First-principles data

tetragonal intermetallic Sc5FeZn4 (P4/mmm, tetragonal)
functional: DFT-r2SCAN
mean Bader charge on scandium atoms: 1.43 e
mean Bader charge on iron atoms: -1.52 e
mean Bader charge on zinc atoms: -1.40 e

cubic radium ytterbium bismuth oxide (Ra2YbBiO6) (Fm-3m, cubic)
functional: DFT-r2SCAN
formation energy relative to the convex hull: 0.0 meV/atom
cohesive energy: 4.94 eV/atom
ρ: 9.61 g/cm³
formation energy with SOC: -2.477 eV/atom

6H-rubidium magnesium chloride
functional: r2SCAN+rVV10
ρ: 2.87 g/cm³
experiment: density = 2.77 g/cm³ (6H, single crystal)

orthorhombic yttrium tin sulfide (Y4SnS2) (Cmcm, orthorhombic)
functional: r2SCAN+rVV10
atomic volume: 25 Å3/atom

Sr2CaPd2 (P4/mbm)
functional: DFT-r2SCAN
maximum ρλ over the transport axes: 73.4 ×10⁻¹⁶ Ω m²

orthorhombic zirconium gallium nitride (Zr4GaN2) (Cmcm, orthorhombic)
functional: DFT-r2SCAN
second-order elastic constant C44: 94.9 GPa
second-order elastic constant C55: 118 GPa
second-order elastic constant C66: 141 GPa

rhombohedral CaNi2TeO6 (R3, rhombohedral)
functional: r2SCAN+U
B/G ratio: 2.18
longitudinal speed of sound: 6.70 km s⁻¹
shear-wave speed c_s: 3.58 km s⁻¹
average sound velocity: 3.99 km s⁻¹
Debye temperature (Θ_D): 527 K
minimum lattice thermal conductivity: 1.5 W/(m K)

rhombohedral tungsten diboride (R-3m, rhombohedral)
functional: DFT-r2SCAN
wavelength of the dip in reflectivity: 510 nm
reflectivity at the dip: 43 %

LaIr2GaSi (P4/nmm)
functional: DFT-r2SCAN
interband ε_2 at 0.5 eV: 28
interband ε_2 at 0.75 eV: 25
interband ε_2 at 1 eV: 24
interband ε_2 at 1.25 eV: 18
interband ε_2 at 1.5 eV: 22
interband ε_2 at 2 eV: 15

tetragonal intermetallic Ca2Au5Ga3 (P-4m2, tetragonal)
functional: DFT-r2SCAN
interband ε_2 at 3 eV: 9.1
interband ε_2 at 5 eV: 6.8

triclinic PtH14C10O4 (P-1, triclinic)
functional: r2SCAN+rVV10
electron m* at 14° relative to [101]: 2.2 m0
electron m* at 12° relative to [11−1]: 3.7 m0
electron m* at 4° relative to [1−10]: 9.2 m0

hexagonal intermetallic Y3Mg3Cu2Ag (P-62m, hexagonal)
functional: DFT-r2SCAN
density of states at the Fermi level: 0.81 per eV per atom

rhombohedral rubidium lanthanum iridium oxide (Rb2La2IrO7) (R-3c, rhombohedral)
functional: r2SCAN shifted to the HSE06 gap
computed absorption onset relative to the band gap: 0.07 eV
photon energy hν at the 10 per micron onset of direct absorption: 2.42 eV
α_dir(589 nm): 0.00 per μm
ideal solar cell efficiency for a 0.5 μm thick absorber with direct absorption only: 16.2 %

tetragonal yttrium iridium aluminum boride (Y2Ir5AlB2) (P4/mbm, tetragonal)
functional: DFT-r2SCAN
average interband dielectric loss factor ε″ over the 800–2500 nm band: 22

monoclinic intermetallic Ni3Bi4 (C2/m, monoclinic)
functional: DFT-r2SCAN
unscreened plasma energy of the conduction electrons: 5.10 eV
smallest principal Drude plasma energy ħω_p: 3.92 eV
energy of the lowest-lying plasmon: 16.03 eV
−Re(ε)/Im(ε) at a wavelength of 633 nm: 0.46
opaque-surface solar absorptance α_sol: 32 %
luminous transmittance T_lum for a 10 nm thin film: 23 %

triclinic sodium molybdenum oxide (Na4MoO5) (P-1, triclinic)
functional: DFT-r2SCAN
B/G ratio: 1.43
longitudinal speed of sound: 5.42 km s⁻¹
shear-wave speed c_s: 3.26 km s⁻¹
average sound velocity: 3.61 km s⁻¹
Debye temperature (Θ_D): 463 K
minimum lattice thermal conductivity: 1.2 W/(m K)

K(H2)(SH) (Pmc21)
functional: r2SCAN+rVV10
mean Bader charge on potassium atoms: 0.84 e
mean Bader charge on hydrogen atoms: -0.03 e
mean Bader charge on sulfur atoms: -0.76 e

Zn3AsP (P21/m)
functional: DFT-r2SCAN
mean Bader charge on zinc atoms: 0.63 e
mean Bader charge on arsenic atoms: -0.95 e
mean Bader charge on phosphorus atoms: -0.95 e

orthorhombic intermetallic Mn2Rh3In (Cmmm, orthorhombic)
functional: DFT-r2SCAN
Mn–Rh nearest-neighbor distance: 2.63 Å
Rh–In nearest-neighbor distance: 2.68 Å

Rb2NaRhCl6 (P-3m1)
functional: r2SCAN+rVV10
formation energy relative to the convex hull: 5 meV/atom
cohesive energy: 3.41 eV/atom
ρ: 3.16 g/cm³

Pd2Al13 (P-1)
functional: DFT-r2SCAN
unscreened plasma energy of the conduction electrons: 6.65 eV
smallest principal Drude plasma energy ħω_p: 5.95 eV
energy of the lowest-lying plasmon: 16.30 eV
−Re(ε)/Im(ε) at a wavelength of 633 nm: 0.98
opaque-surface solar absorptance α_sol: 18 %
luminous transmittance T_lum for a 10 nm thin film: 11 %

orthorhombic LiAlOS (Pmc2_1, orthorhombic)
functional: DFT-r2SCAN
electron DOS mass m_de: 0.40 m0
N_C (300 K): 6.4e+18 per cm³
energy difference between the first and second conduction bands: 0.68 eV
effective hole mass: 1.2 m0
valence-band density-of-states effective mass: 1.9 m0
effective density of states in the valence band at 300 K: 6.7e+19 per cm³

monoclinic rubidium plutonium bromide (Rb3PuBr6) (P2_1/c, monoclinic)
functional: r2SCAN+rVV10
atomic volume: 39 Å3/atom

orthorhombic intermetallic VAuZn (Cmcm, orthorhombic)
functional: DFT-r2SCAN
atomic volume: 15 Å3/atom